DFT results

- BiInSe2Te, two-dimensional crystal, +1% biaxial strain in its plane: GGA-PBEsol (remark: doubtful) valence band maximum below the vacuum level 5.8 eV
- Hg2SSe (R-3m): MACE-MPA-0 (machine-learned potential) bulk modulus B0 60 GPa
- CdMnSe2 (C2/m): LAK calculated Eg 1.1 eV
- NbSi6VW (Fmm2): GGA-PBEsol electronic density of states near the Fermi level (within about 0.2 eV) 0.320 states/eV per atom
- MoTe4W (C2/m), -1.6% uniaxial strain along [001]: rev-vdW-DF2 maximum first-shell bond length around molybdenum 2.732 Å, average transverse strain 0.326 %
- tellurium (Pmma): GGA-PBEsol electronic density of states near the Fermi level (within about 0.2 eV) 0.538 states/eV per atom, mean carrier speed at the Fermi energy 11.54 10⁵ m/s, relative energy vs. the P3221 polymorph 22.53 meV/atom
- CdHgSeTe (Pmm2), on the lattice of HgZnSeTe: HSE calculated direct gap Eg,dir 0.698 eV
- titanium orthosilicate (F-43m): GGA-PBE (remark: doubtful) harmonic average of the effective mass of holes over crystal directions 1.674 mₑ
- PtSe2, sheet, +0.75% biaxial strain in its plane: GFN1-xTB (tight binding) energy relative to the unstrained structure 1.029 meV/atom, mean in-plane stress (σxx + σyy)/2 (negative in compression) 0.532 N/m
- C5PbSi4 (R3m), -3.6% biaxial strain in the (0001) plane: GGA-PBE (remark: without LO-TO splitting) highest Γ-point phonon frequency 942 cm^-1
- MgO5TiZr (Amm2), +1.5% shear strain between [100] and [010]: r²SCAN calculated Eg 3.5 eV
- spinel zinc indate, +2% uniaxial strain along [110]: PET-OMAD-S (machine-learned potential) energy relative to the unstrained structure 2.305 meV/atom, uniaxial stress (+ tensile, − compressive) 2.960 GPa
- Mo2NbS5Se3W, two-dimensional crystal: GFN1-xTB (tight binding) calculated Eg 0.0 eV
- Cl3I3Ti2 (Pm), +2.25% uniaxial strain along [010], other dimensions held: PBE+D3(BJ) average nearest-neighbor distance ⟨dNN⟩ 2.543 Å, shortest I nearest-neighbour distance 2.742 Å, maximum first-shell bond length around iodine 2.819 Å
- C5GeSi4 (P3m1): PET-OMAD-S (machine-learned potential) single-crystal elastic constant C44 143.7 GPa
- AsBa2O6Ta (Fm-3m): GGA-PBE calculated Eg 2.4 eV